Calculated properties

AuAg4 (space group #87) was studied in PET-OMat-S (machine-learned potential), where its bulk modulus equals 96 GPa.